Within PBEsol, HfTi₃₆Si₁₇N₁₈ in #187 is found to have a shear modulus μ of 119 GPa and a Young's modulus of 296 GPa.
Within r2SCAN, HgInPSe in #31 is found to have a shear modulus μ of 22 GPa and a Young's modulus of 59 GPa.